At the rev-vdW-DF2 level, the (010) surface of WP2 (space group Cmc21) (11.2 Å film) shows a work function φ of 5.08 eV.